- lone bismuth atom on a free-standing one-layer GaS membrane with one missing S atom in the top face, adsorbed from below: r2SCAN+rVV10 Bader charge of Bi 0.06 e, Hirshfeld moment of Bi 2.75 μB, net spin moment 3 μB, shortest Bi-S distance 3.80 Å
- Σ3 (112)[1-10] symmetric tilt CSL boundary in CsCl-type NiAl with Ni substituted by Al, antisite coverage of 1 atom per 0.80 nm²: PBEsol (remark: not checked against measurements) segregation energy from a substitutional site in bulk NiAl (negative if bound) (most stable site) -0.50 eV
- beta-Si3N4 (No. 176), O(i)–C(Si) center, charge state -2: r2SCAN Bader charge of N (mean over 2 atoms 1.5 Å from the defect's centre) -1.85 e, Bader charge of N (one atom 2.2 Å from the defect's centre) -2.19 e, Bader charge of Si (mean over 2 atoms 2.7 Å from the defect's centre) 3.07 e, Bader charge of Si (one atom 2.8 Å from the defect's centre) 3.08 e, Bader charge of N (one atom 2.8 Å from the defect's centre) -2.29 e, Bader charge of Si (one atom 2.9 Å from the defect's centre) 3.07 e
- TaC (111) (No. 225), step-cut slab, t = 15.5 Å, 2D cell parameters 6.31 Å, 6.31 Å and 60°: r2SCAN work function (the lower of its 2 distinct values) 2.2 eV, work function (the higher of its 2 distinct values) 5.0 eV
- titanium–silver neutral-atom pair in isolation, lowest unrestricted SCF solution located: scalar-relativistic r2SCAN expectation value of S² (1.2 Å apart) 3.78, expectation value of S² (1.3 Å apart) 3.79, expectation value of S² (1.4 Å apart) 3.76, expectation value of S² (1.5 Å apart) 3.76, expectation value of S² (1.6 Å apart) 3.76, expectation value of S² (1.8 Å apart) 3.76
- gas-phase dissociative ionization e⁻ + Mo(iPrCp)2H2 → Mo(iPrCp)2H + H⁺ + 2 e⁻: B2GP-PLYP-D3(BJ)//ωB97X-D3(BJ) (remark: not checked against measurements) thermochemical threshold energy at 0 K 16.48 eV
- wurtzite AlN, As(Al), charge state -2: r2SCAN Bader charge of N (mean over 2 atoms 2.0 Å from the defect's centre) -2.12 e, Bader charge of N (one atom 2.5 Å from the defect's centre) -2.32 e, Bader charge of Al (one atom 2.6 Å from the defect's centre) 2.40 e, Bader charge of Al (one atom 2.7 Å from the defect's centre) 2.40 e, Bader charge of N (one atom 2.9 Å from the defect's centre) -2.32 e, Bader charge of Al (mean over 2 atoms 2.9 Å from the defect's centre) 2.39 e
- Ta in place of Hf paired with N in place of O at the 180° domain wall on (010) in polar orthorhombic (Pca21) Hf0.5Zr0.5O2, with the tetragonal pattern reversed and the polar layers in register, which is locally Pbca, cations ordered in planes that alternate along c, charge 0, defect at (0, 0, 0) and (0.25, -0.25, -0.25) of the non-polar parent's cell, 3-fold O site, one defect per 53 Å² of wall: r2SCAN+rVV10 (remark: not checked against measurements) binding energy to the wall (positive if they attract) -0.004 eV, size of its energy difference between the two domains 0.360 eV
- the transition state of the gas-phase reaction Si(OCH3)3(CH2CH2CH3) + SiH(OSiH3)3 → SiH(OCH3)2(CH2CH2CH3) + Si(OCH3)(OSiH3)3, singlet path; second reactant: a molecular model of a hydride; surface modeled: silica: ωB97X-D3(BJ) Si-O distance (forming bond) 1.70 Å, Si-O Mayer bond order (forming bond) 0.89
- gas-phase dissociative electron attachment e⁻ + Co(EtCp)H → CoH + EtCp⁻: ωB97M-V//ωB97X-D3(BJ) (remark: not checked against measurements) thermochemical threshold energy at 0 K 1.47 eV
- V_O defect in the vicinity of the interface between HfO2/SiO2 and Si0.75Ge0.25(001) coherently strained to Si, 2.2 Å into the amorphous SiO2 from interface 1, the upper (001) face of Si0.75Ge0.25 against SiO2, at a site bonded to 2 Si: TASK (remark: one site in one model; shallow levels aren't counted) stable charge across the gap of Si0.75Ge0.25 0.00 e
- amorphous phase of In-Ga-Zn-O with 5:1:6 cation stoichiometry, In atom (bonded to 6 O at 2.13 to 2.27 Å) (the higher in coupling of 2 such), pristine structure from quench run 1: HSE06 on r2SCAN geometries (remark: such values missed their lab check, which had only other elements; a learned potential made the glass) quadrupole coupling C_Q of ¹¹⁵In 74 MHz
- otherwise bare Si(001)-2×1 surface with rebonded SB-type steps, reaction SiH2Cl* → SiHCl* + H* (decomposition of an adsorbed fragment; the group's H moves to a surface Si atom that is two bonds from its site, and its Si atom bonds to a surface Si atom that is bonded to its site) at two neighbouring rebonded atoms at a step's foot (Si-SiH2Cl and Si-Cl), 4.73 nm² slab cell: rev-vdW-DF2//r2SCAN+rVV10 (remark: not checked against measurements; a bare dimer is flat rather than buckled in some state; its electronic state is in doubt; the steps were kept buckled, though a level form with spins is lower in some methods) reaction energy -0.56 eV, reaction energy (to the product, at the best site found) -0.42 eV
- α-Al2O3 (No. 167), Zn(Al), charge +1, spin 1, about C3 symmetry, nucleus: Al with 6 O at 1.84 to 1.98 Å, 1.9 Å from the atom with the most spin, mean of 3 alike: HSE06 (remark: the isotropic part lacks core polarization) isotropic ²⁷Al hyperfine coupling a -6.70 MHz, axial ²⁷Al hyperfine coupling b (A∥ = a + 2b) 0.63 MHz
- a-HfO2 with an OH site density of 6.7 sites/nm², reaction O-H* + Hf(NMe2)4 → O-Hf(NMe2)3* + HNMe2 (Hf(NMe2)4 = tetrakis(dimethylamido)hafnium) at a full inhibitor layer of (diethylamino)trimethylsilane (bound by SiMe3(NEt2) + H* → SiC3H9* + C4H11N; 2.5 per nm²), 10 Pa gas pressure, 1.19 nm² cell: transition-state theory on rev-vdW-DF2//r2SCAN+rVV10 (remark: not checked against measurements; a surface atom is drawn up, over an unknown barrier; one patch of a glass that a learned potential made; the top may be a constrained point on the way into the layer; with estimated vibrations) log10 of the reverse rate constant in s⁻¹ (250 °C) 5.4
- amorphous phase of In-Ga-Zn-O with 3:1:2 cation stoichiometry, metal atom (of those within 4 Å) whose 1s level changes most at an O vacancy (charge +2): LAK on r2SCAN geometries (remark: such values missed their lab check; a learned potential made the glass; some sites include a lasting rearrangement of the glass) size of the quadrupole coupling C_Q of ⁶⁷Zn (mean over 9 sites where that is Zn) 39.9 MHz, size of the quadrupole coupling C_Q of ⁶⁷Zn (lowest of 9 sites where that is Zn) 19.1 MHz, size of the quadrupole coupling C_Q of ⁶⁷Zn (highest of 9 sites where that is Zn) 55.3 MHz, scatter (1σ) of the size of the quadrupole coupling C_Q of ⁶⁷Zn (over 9 sites where that is Zn) 13.3 MHz, size of the quadrupole coupling C_Q of ⁶⁷Zn (mean over the 5 sites where it's bonded to 3 O) 49.4 MHz, size of the quadrupole coupling C_Q of ⁶⁷Zn (mean over the 4 sites where it's bonded to 4 O) 27.9 MHz
- H3PO4-induced splitting of Ga(OH)2(H2O)-AsH2 (GaAs model cluster) at its Ga–As bond under aqueous conditions, 1 further explicit water, etchant at 1 mol/L, a path on which the metal first binds the new group: PBE0-D3(BJ)/SMD//B3LYP-D4 (remark: this method missed its lab check; the change with temperature is unreliable; the metal has fewer neighbors than in many solids, so may react far more easily than its film; the metal may hold too few waters; ωB97M-V's barriers on metals are below measured ones) log10 of the Eyring rate per bond in s⁻¹ (80 °C, 1 mol/L of etchant) 4.6, log10 of the Eyring rate per bond in s⁻¹ (160 °C, 1 mol/L of etchant) 6.3
- gaseous SbH2, name: antimony dihydride: ωB97M-V without VV10//ωB97X-D3(BJ) dipole moment 0.27 D
- the reaction Al(CH3)2Br* → Al(CH3)2* + Br* on Mo(321): optB88-vdW//rev-vdW-DF2 (remark: the same calculation in rev-vdW-DF2 missed its lab check; the barrier may be too low, as DFT didn't follow the whole path) activation barrier from the adsorbed reactant 0.15 eV, energy of the transition state relative to the gas-phase reactant -2.64 eV
- clean TiN(100), reaction RuCp2 → C10H9Ru* + H* (by C-H scission, with the H going to the surface's N; RuCp2 = bis(cyclopentadienyl)ruthenium) at a full inhibitor layer of 3-hexyne (bound by hexyne → C6H9* + ½ H2; 2.8 per nm²), lateral cell area: 1.78 nm²: optB88-vdW//r2SCAN+rVV10 (remark: not checked against measurements; a spectator ligand has slipped on or left its metal) reaction energy (from the separated reactants to the adsorbed products) 2.32 eV
- methylated amorphous SiO2 (a model of SiOCH), with 2.8 Si-CH3 and 1.4 OH per nm², tricarbonyl(trimethylenemethane)ruthenium adsorbed on a full inhibitor layer of (dimethylamino)dimethyl(octyl)silane (bound by SiMe2(nOct)(NMe2) + H* → SiC10H23* + C2H7N; 0.7 per nm²), 1.45 nm² cell, gas at 10 Pa: transition-state theory on optB88-vdW//r2SCAN+rVV10 (remark: not checked against measurements; one patch of a glass that a learned potential made; the slab may have a lower form; with estimated vibrations) log10 of the equilibrium fractional coverage by the intact molecule, ignoring reactions (250 °C) -7.5
- asymmetric 52.2° grain boundary (5 -11 3)/(-5 -9 7) (Σ31) in fcc Rh: RPBE (remark: not checked against measurements) grain boundary energy 1.2 J/m²
- reaction Al(CH3CH(CH2)CH3)2(Cp)* → Al(CH3CH(CH2)CH3)(Cp)* + CH3CH(CH2)CH3* on Al-terminated RuAl(100): harmonic transition-state theory on r2SCAN+rVV10//rev-vdW-DF2 (remark: the same calculation in rev-vdW-DF2 missed its lab check on barriers) log10 of the forward rate constant in s⁻¹ (200 °C) 4.0, log10 of the forward rate constant in s⁻¹ (300 °C) 5.6, log10 of the forward rate constant in s⁻¹ (400 °C) 6.6, log10 of the backward rate constant in s⁻¹ (300 °C, per site at unit coverages) 5.1, log10 of the reaction probability per collision from the gas (300 °C) 0.0
- TaSi2 (10-11) (No. 181), outer planes as cut: TaSi/Ta/TaSi/Si at depths of 0.0/0.6/1.2/1.7 Å: optB88-vdW//rev-vdW-DF2 (remark: not checked against measurements) work function 4.3 eV [measured: TaSi2 (P6222): work function = 4.71 eV (298 K)]